First-principles data

CsCe₂Cl₆ [P-31m]
functional: r²SCAN+U shifted to the HSE06 gap
refractive index at long wavelengths: 2.10
electronic permittivity: 4.43
refractive index at 589 nm: 1.54
birefringence at long wavelengths: 1.138
birefringence at 589 nm: 0.292
onset of direct absorption at 1 per μm: 0.86 eV

NiFe₃Sb₂(PO₄)₆ [R3]
functional: r²SCAN+U shifted to the HSE06 gap
refractive index at long wavelengths: 2.00
electronic permittivity: 4.00
refractive index at 589 nm: 2.10
birefringence at long wavelengths: 0.119
birefringence at 589 nm: 0.201
onset of direct absorption at 1 per μm: 1.24 eV

K₆HF₅ [C2/m]
functional: r²SCAN shifted to the HSE06 gap
refractive index at long wavelengths: 1.43
electronic permittivity: 2.06
refractive index at 589 nm: 1.44
birefringence at long wavelengths: 0.000
birefringence at 589 nm: 0.000
Abbe number: 55

RbB₃O₅ [P2₁2₁2₁]
functional: r²SCAN shifted to the HSE06 gap
refractive index at long wavelengths: 1.53
electronic permittivity: 2.35
refractive index at 589 nm: 1.54
birefringence at long wavelengths: 0.059
birefringence at 589 nm: 0.061
Abbe number: 84

Rb₅YO₄ [Pmmn]
functional: r²SCAN+rVV10 shifted to the HSE06 gap
refractive index at long wavelengths: 1.70
electronic permittivity: 2.87
refractive index at 589 nm: 1.73
birefringence at long wavelengths: 0.020
birefringence at 589 nm: 0.024
Abbe number: 25

Rb₃BaBi(P₂O₇)₂ [P2₁]
functional: r²SCAN shifted to the HSE06 gap+SOC
refractive index at long wavelengths: 1.65
electronic permittivity: 2.71
refractive index at 589 nm: 1.67
birefringence at long wavelengths: 0.024
birefringence at 589 nm: 0.027
Abbe number: 45

NaTlZrCl6 [P-31c]
functional: r²SCAN+rVV10 shifted to the HSE06 gap
refractive index at long wavelengths: 1.84
electronic permittivity: 3.37
refractive index at 589 nm: 1.89
birefringence at long wavelengths: 0.009
birefringence at 589 nm: 0.013
Abbe number: 20

CsLi₃Y₂S₅ [Cmcm]
functional: r²SCAN shifted to the HSE06 gap
refractive index at long wavelengths: 2.14
electronic permittivity: 4.56
refractive index at 589 nm: 2.22
birefringence at long wavelengths: 0.076
birefringence at 589 nm: 0.093
Abbe number: 18

CaNi₂O₄ [I4₁/amd]
functional: r²SCAN+U shifted to the HSE06 gap
refractive index at long wavelengths: 2.35
electronic permittivity: 5.51
refractive index at 589 nm: 2.61
birefringence at long wavelengths: 0.298
birefringence at 589 nm: 0.283
onset of direct absorption at 1 per μm: 2.41 eV

C4H6N4O8 [P-1]
functional: r²SCAN+rVV10 shifted to the HSE06 gap
refractive index at long wavelengths: 1.69
electronic permittivity: 2.84
refractive index at 589 nm: 1.71
birefringence at long wavelengths: 0.067
birefringence at 589 nm: 0.073
Abbe number: 35

In₂GaCl₃ [P-1]
functional: r²SCAN+rVV10 shifted to the HSE06 gap
refractive index at long wavelengths: 2.51
electronic permittivity: 6.31
refractive index at 589 nm: 2.84
birefringence at long wavelengths: 0.278
birefringence at 589 nm: 0.532
onset of direct absorption at 1 per μm: 2.02 eV

CdIrTeO₆ [P-31c]
functional: r²SCAN shifted to the HSE06 gap
refractive index at long wavelengths: 2.58
electronic permittivity: 6.67
refractive index at 589 nm: 1.73
birefringence at long wavelengths: 0.658
birefringence at 589 nm: 1.254
onset of direct absorption at 1 per μm: 1.54 eV

Li5ReO6 [C2/m]
functional: r²SCAN shifted to the HSE06 gap
refractive index at long wavelengths: 2.19
electronic permittivity: 4.79
refractive index at 589 nm: 2.30
birefringence at long wavelengths: 0.044
birefringence at 589 nm: 0.056
Abbe number: 14

Ca₂Ag₂F₇ [C2/m]
functional: r²SCAN shifted to the HSE06 gap
refractive index at long wavelengths: 1.94
electronic permittivity: 3.75
birefringence at long wavelengths: 1.140
birefringence at 589 nm: 1.319
onset of direct absorption at 1 per μm: 1.45 eV
computed onset above band gap: 0.01 eV

Na₆UO₆ [R-3]
functional: r²SCAN shifted to the HSE06 gap+SOC
refractive index at long wavelengths: 1.72
electronic permittivity: 2.96
refractive index at 589 nm: 1.76
birefringence at long wavelengths: 0.015
birefringence at 589 nm: 0.017
Abbe number: 29

KCaCuF₆ [Imma]
functional: r²SCAN shifted to the HSE06 gap
refractive index at long wavelengths: 1.58
electronic permittivity: 2.48
refractive index at 589 nm: 1.62
birefringence at long wavelengths: 0.038
birefringence at 589 nm: 0.048
Abbe number: 15